According to DFT-PBE, MnFe4Co2Ni3 [P4mm] (on the lattice of MnFe4Pd2Ni3) has an avg. NN distance rNN of 2.579 Å and a mean Co-site bond distance (CN = 12) of 2.593 Å.

At the DFT (LDA) level, trigonal Al5InN5P [P3m1, No. 156] (at the lattice parameters of GaAl5N5P) shows an avg. NN distance rNN of 1.943 Å and a mean In-site bond distance (CN = 4) of 2.412 Å.

According to DFT-PBE, tetragonal AlCoNi [I4mm, No. 107] (+3% uniaxial deformation along [110], cell otherwise fixed) has an avg. NN distance rNN of 2.465 Å, a shortest Al–neighbor distance in the first coordination shell of 2.463 Å and a distance from Al to its farthest first-shell neighbor of 2.517 Å.

According to DFT-PBEsol, orthorhombic Hg3Mg3Se8Zn2 [Cmm2, No. 35] (at the lattice parameters of Cd3Hg3Zn2Se8) has an avg. NN distance rNN of 2.536 Å and a mean Mg-site bond distance (CN = 4) of 2.596 Å.